crystal & case & functional & remark & solution energy with NH₃ consumed and H₂O released [eV per N] \\
\hline
free-standing ZrO₂ slab (parent phase: monoclinic P21/c, orientation: (1̄11), cation layers: 6) & with 2 H2O taken up on each face, doped with 2 N for O and 1 O vacancy per 44 Å² cell, dopants in the middle layers & one-shot HSE06 on r2SCAN+rVV10 orbitals and geometries & not checked against measurements & 2.954 \\